Calculated properties

* parallel-aligned 2L GaS under interlayer sliding from AbbA-BccB to AbbA-CaaC stacking, +4% in-plane biaxial strain, sites labeled bottom to top, uppercase for anions and lowercase for cations: r2SCAN+rVV10 (remark: this method missed its lab check) domain wall width w$_{shear}$ (FK model) 3.86 nm
* bilayer of H-WSeTe (Se-W-Te from the bottom) on H-WSeTe (Te-W-Se from the bottom) sliding from AbA BcB to AbA CaC stacking, stacking written from the bottom layer up, anion sites capitalized: optB86b-vdW (remark: the same calculation in r2SCAN+rVV10 missed its lab check; sensitive to the choice of valence shells) domain wall width w$_{shear}$ (FK model) 3.84 nm
* stack of two antiparallel CdCl$_{2}$ monolayers slipping from the AbC AcB to the AbC BaC stacking sequence, stacking written from the bottom layer up, anion sites capitalized: DFT-LDA (remark: the same calculation in r2SCAN+rVV10 missed its lab check) domain wall width w$_{shear}$ (FK model) 2.88 nm
* parallel bilayer of WSi$_{2}$N$_{4}$ sliding from AbBcBbA BcCaCcB to AbBcBbA CaAbAaC stacking, out-of-plane pressure of 8 GPa, stacking labeled bottom to top, anions in uppercase: optB86b-vdW (remark: the same calculation in r2SCAN+rVV10 missed its lab check) domain wall width w$_{shear}$ (FK model) 4.07 nm
* WSSe bilayer on the AbA BcB-to-AbA CaC sliding path, upper layer Se-W-S and lower layer S-W-Se (bottom to top), -4% in-plane biaxial strain, sites labeled bottom to top, uppercase for anions and lowercase for cations: DFT-LDA (remark: the same calculation in r2SCAN+rVV10 missed its lab check) domain wall width w$_{shear}$ (FK model) 5.02 nm
* bilayer of PtSSe (S-Pt-Se from the bottom) on PtSSe (Se-Pt-S from the bottom) sliding from AcB CaB to AcB AbC stacking, stacking written from the bottom layer up, anion sites capitalized: r2SCAN+rVV10 (remark: this method missed its lab check) domain wall width w$_{shear}$ (FK model) 3.03 nm